Task: estimate the DD-r2SCAN result for a pair made of a C self-interstitial and a B substitutional on C (C_i–B_C) in 4H-SiC in P6_3mc, hexagonal (charge-state-specific ground-state geometry) (remark: not checked against measurements).
Answer: relaxation volume ΔV_rel of the -1 charge state, Fermi energy at the valence band edge 15.4 Å3, V_rel (q = -1, EF = CBM) 14.9 Å3, strain derivative of the defect formation energy, dE_f/dε, for biaxial tension in the (001) plane, q = -1, EF at the VBM -405 meV/%, strain derivative of the defect formation energy for uniaxial stress along [100] (tensile strain positive), charge state -1, EF at the VBM, minimum over defect orientations -198 meV/% and formation energy change per unit tensile strain under [100] uniaxial stress, highest value over orientations, q = -1, EF at the valence band maximum -88 meV/%